Task: estimate the PET-OMAD-S (machine-learned potential) result for GeSn5N8 [F-43m].
Answer: shear modulus (Hill average) 107.3 GPa, Young's modulus (Hill average) 268.7 GPa, elastic constant C11 281.1 GPa, elastic constant C12 130.1 GPa, elastic constant C44 135.9 GPa and Poisson's ratio (Hill average) 0.252

Measurements on unstrained GaP (F-43m) find a refractive index of 3.32. Measurements on unstrained GaP (cubic, F-43m) find an electronic permittivity of 8.8.
Q: What does PBEsol give for wurtzite GaP ((0001)-plane biaxial strain: -1.5%)?
A: The lowest optical phonon at the zone centre (negative if imaginary) is 73.88 cm⁻¹, the mean electronic relative permittivity is 10.29, the long-wavelength refractive index (mean over directions) is 3.209 and the birefringence (extraordinary less ordinary index) is 0.113.